Simulation summary

Q: What does rev-vdW-DF2 give for the band of the C-H stretch of CH bonded to two C and Ru (the lower in wavenumber of 2 such; 3 modes per cell) at the reacting site after the step Ru(chd)(CO)3 → Ru(chd)(CO)2* + CO (chd = 1,3-cyclohexadiene) on hydroxylated α-Al$_2$O$_3$(0001) with a bridging OH density of 15.3 nm⁻² (computational cell 1.4 nm² in area) (remark: such values missed their lab check in r2SCAN+rVV10; the product may have lower forms)?
A: The harmonic wavenumber (intensity-weighted mean) is 3032 cm-1.

Q: What does HSE06-D3(BJ) give for the band of the antisymmetric N-C stretch of CH3 bonded to N (one mode per cell) at the reacting site after the step SiMe3(NMe2) → SiMe3* + NMe2* on bare MgO(100) (1.4 nm² cell) (remark: such values missed their lab check in r2SCAN+rVV10; the product may have lower forms)?
A: The harmonic wavenumber is 1193 cm-1.